Computed values

| Formula | Symmetry | Theory | Energy of antiparallel relative to parallel spins with identical cell and atomic positions [meV per magnetic atom] | Change in ferromagnetic stabilization energy per 1% increase in volume [meV per magnetic atom] | Relative volume difference between parallel and antiparallel spin alignments (parallel minus antiparallel) [%] | Ferromagnetic moment size normalised to that in the antiparallel configuration | Absolute change in the FM–AFM energy difference for a 1% volume increase [meV per magnetic atom] | Magnitude of the critical volume strain for the energy crossover of the two magnetic orderings [%] |
|---|---|---|---|---|---|---|---|---|
| VWF6 | R-3 | r²SCAN+U | 11.5 | -0.49 | -0.62 | 1.01 | 0.49 | 14.9 |